{"formula": "SrGd2NiO5", "sg": "Immm, orthorhombic", "xc": "GGA-PBEsol", "formation energy [eV per atom]": -2.74}
{"formula": "K2Zr2O5", "sg": "C2/m, monoclinic", "xc": "LDA", "remark": "doubtful: it includes the strain energy of another functional's geometry", "formation energy [eV per atom]": -3.04}
{"formula": "Mg2Zr2CoPdIn2", "sg": "P-4m2, tetragonal", "xc": "LDA", "remark": "doubtful: it includes the strain energy of another functional's geometry", "formation energy [eV per atom]": -0.29}
{"formula": "ZrTi3C2Se2", "sg": "P3m1, trigonal", "xc": "LDA", "remark": "doubtful: it includes the strain energy of another functional's geometry", "formation energy [eV per atom]": -1.24}
{"formula": "Ti2MnFeIr2Al2", "sg": "P-4m2, tetragonal", "xc": "rVV10", "formation energy [eV per atom]": -0.73}
{"formula": "Mo2OsTe4", "sg": "P-1, triclinic", "xc": "GGA-PBEsol", "formation energy [eV per atom]": -0.24}
{"formula": "Rb3CrO4", "sg": "I-42m, tetragonal", "xc": "GGA-PBEsol", "formation energy [eV per atom]": -1.84}
{"formula": "Sc4PdCu2Ga", "sg": "R-3m", "xc": "MS-B86bl", "remark": "doubtful: it includes the strain energy of another functional's geometry", "formation energy [eV per atom]": -0.56}
{"formula": "MoWIr2Co4", "sg": "Amm2", "xc": "vdW-DF-cx", "remark": "doubtful: it includes the strain energy of another functional's geometry", "formation energy [eV per atom]": -0.18}
{"formula": "CeLi2Zn3", "sg": "P6/mmm, hexagonal", "xc": "MS1", "remark": "doubtful: it includes the strain energy of another functional's geometry", "formation energy [eV per atom]": -0.18}
{"formula": "ordered Nb0.75Ta0.25Mo", "sg": "P4/mmm, tetragonal", "xc": "GGA-PBEsol", "formation energy [eV per atom]": -0.14}
{"formula": "Rb2Ag2HfS4", "sg": "C222, orthorhombic", "xc": "MACE-MPA-0 (machine-learned potential)", "formation energy [eV per atom]": -1.04}
{"formula": "SiSb2Te4", "sg": "R3m", "case": "R3m order with 30% unlike pairs", "xc": "SCAN+rVV10", "remark": "doubtful: it includes the strain energy of another functional's geometry", "formation energy [eV per atom]": 0.02}
{"formula": "CaSnTe2", "sg": "P4/mmm, tetragonal", "xc": "HSE", "formation energy [eV per atom]": -1.05}
{"formula": "Mn3Sn2S2", "sg": "R-3m, rhombohedral", "xc": "WC", "remark": "doubtful: it includes the strain energy of another functional's geometry", "formation energy [eV per atom]": -0.41}
{"formula": "Pb4SbAsBr2", "sg": "I-4m2, tetragonal", "xc": "SOGGA", "formation energy [eV per atom]": -0.31}